DFT results

Formula	System	Method	Remark	Result
amorphous Si81Al19 oxide	-	r²SCAN+rVV10	a learned potential made the glass; this method failed its lab check; its conductivities tend to be low	κ_AF at 600 K 1.14 W/m-K
a-O₀.₆La₀.₂Al₀.₂	lanthanum-site gallium (Ga(La))	hybrid DFT (HSE06)	this method missed its lab check; a learned potential made the glass	SD of vertical charge transition level from E_VBM across defect sites (q: -1 → 0) 0.45 eV; SD of vertical charge transition level from E_VBM across defect sites (q: -1 → -2) 0.25 eV; SD of vertical charge transition level from E_VBM across defect sites (q: -2 → -1) 0.30 eV
a-Ge₄₈Se₅₂	-	r²SCAN with HSE06's shift	a learned potential made the glass	n(1550 nm) 3.400
amorphous Hf50Ta50 oxide	-	r²SCAN+rVV10	a learned potential made the glass	mean Born effective charge of hafnium 5.18 e; mean Born effective charge of oxygen -2.48 e; mean Born effective charge of tantalum 6.01 e
a-Ge₁₇Se₃₈Te₄₅	-	r²SCAN with HSE06's shift	a learned potential made the glass; this method failed a lab check: Tauc gap, between like materials	calculated E_Tauc 0.882 eV
a-O₀.₄₅₄₅Si₀.₃₆₃₆N₀.₁₈₁₈	oxygen-on-nitrogen antisite (O(N)), average over sites	DFT (r2SCAN)	the same calculation in HSE06 failed its lab check in oxides; a learned potential made the glass	(+/0) donor level above the valence band 2.29 eV; (0/−) acceptor level above the valence band 3.10 eV
a-Zn₀.₇₉Ge₀.₂₁O₁.₂₁	-	r²SCAN+rVV10	a learned potential made the glass	phonon heat capacity C_v(500 K) in the harmonic approximation 0.576 J/(g K); phonon heat capacity C_v(600 K) in the harmonic approximation 0.593 J/(g K)
amorphous La50Pb50 oxide	-	r²SCAN+rVV10	a learned potential made the glass; the cells have voids; this method failed its lab check; its conductivities tend to be low	κ_AF at 600 K 0.505 W/m-K